r2SCAN gives Pd3TlH (palladium thallium hydride) (No. 221) a Fermi-level density of states g(EF) in the presence of SOC of 0.09 per eV per atom. r2SCAN predicts that Y6As3P2Se (No. 12) has a 4d-projected local density of states at the Fermi level per eV per yttrium atom of 0.26, a 4s-projected local density of states at the Fermi level per eV per arsenic atom of 0.001, a 4p-projected local density of states at the Fermi level per eV per arsenic atom of 0.054, a 3p-projected local density of states at the Fermi level per eV per phosphorus atom of 0.049 and a 4p-projected local density of states at the Fermi level per eV per selenium atom of 0.039. r2SCAN predicts that K3Ca2OsO6 (potassium calcium osmium oxide) (No. 12) has a nearest-neighbour bond length d(Os–O) of 2.01 angstrom, a nearest-neighbour bond length d(Ca–O) of 2.35 angstrom and a nearest-neighbour bond length d(K–O) of 2.64 angstrom. r2SCAN+U predicts that Ba2FeO4 (barium iron oxide) (No. 139) has an ε2^inter(3 eV) of 4.6 and an ε2^inter(5 eV) of 1.1. r2SCAN predicts that Cr2IrC (P63/mmc) has a net magnetic moment μ of 0.00 μ_B/atom. r2SCAN+rVV10 predicts that SrMg2BiSb (strontium magnesium bismuth antimonide) (No. 156) has a mn* parallel to the (001) plane of 0.23 m₀ and an electron mass parallel to the c-axis of 1.6 m₀. r2SCAN predicts that Hf6CrSn2 (P-62m) has an incompressibility of 112 GPa. r2SCAN predicts that intermetallic NiPdPtCu (No. 99) has a formation enthalpy of -0.10 eV/atom. r2SCAN predicts that Mo4AlGeC2 (P-6m2) has a modulus of the germanium nuclear quadrupole coupling e²Qq/h of 69.4 MHz, a highest-frequency Ge NQR line of 11.6 MHz, a carbon electric field gradient (Vzz) of 0.17 ×10²¹ V/m² and a ηQ(C) of 0.00. r2SCAN+rVV10 predicts that C13H10CdCl2N6 (P-1) has a nearest-neighbour bond length d(N–H) of 1.02 angstrom, a nearest-neighbour bond length d(C–H) of 1.08 angstrom, a nearest-neighbour bond length d(C–N) of 1.31 angstrom, a nearest-neighbour bond length d(Cd–N) of 2.26 angstrom, a nearest-neighbour bond length d(H–Cl) of 2.28 angstrom and a nearest-neighbour bond length d(Cd–Cl) of 2.44 angstrom. r2SCAN+U gives BiMnO(PO4) (No. 2) an energy above the hull (EAH) of 0.0 meV/atom, a theoretical density of 5.91 g cm⁻³ and a SOC-corrected formation energy of -2.125 eV/atom. r2SCAN predicts that intermetallic LaCoRuGa2 (No. 119) has a width of the hyperbolic frequency range of 0.00 eV and a mean imaginary dielectric constant ε₂ due to interband transitions at wavelengths of 800 to 2500 nm of 42. r2SCAN+rVV10 predicts that intermetallic MgGaBi (No. 62) has a mean atoms-in-molecules (AIM) basin volume for Mg of 7.8 Å³, a mean atoms-in-molecules (AIM) basin volume for Ga of 25.2 Å³ and a mean atoms-in-molecules (AIM) basin volume for Bi of 43.3 Å³. r2SCAN gives NiPtGe2 (nickel platinum germanide) (No. 11) an ε′(633 nm) of 4.6 and an imaginary relative permittivity (2nk) at 633 nm of 20. r2SCAN gives NdNiP (neodymium nickel phosphide) (No. 194) a nickel electric field gradient (Vzz) of 6.18 ×10²¹ V/m², a ηQ(Ni) of 0.00, a modulus of the nickel nuclear quadrupole coupling e²Qq/h of 24.2 MHz, a highest-frequency Ni NQR line of 12.1 MHz, a phosphorus electric field gradient (Vzz) of -0.94 ×10²¹ V/m² and a ηQ(P) of 0.00. r2SCAN predicts that Na2Tc3O7 (P-1) has an energy above the hull (EAH) of 17 meV/atom, an atomisation energy per atom of 5.13 eV/atom and a theoretical density of 5.08 g cm⁻³.